Within HSE06, a Zr atom (bonded to 5 O at 1.99 to 2.11 Å; 2.2 Å from the defect's centre; 1.0 Å into the amorphous ZrO2 from the interface) at an O vacancy (charge +1; spin moment 1 μB; 0.1 Å into the amorphous Al2O3 from the interface) in a stack of bilayer of a-ZrO<sub>2</sub> on top of a-Al<sub>2</sub>O<sub>3</sub> (remark: one small model of the interface; atoms move off their sites; the defect has rebonded away from its first site) is found to have an intrinsic-atomic-orbital (IAO) charge of Zr (ground state) of 1.61 e.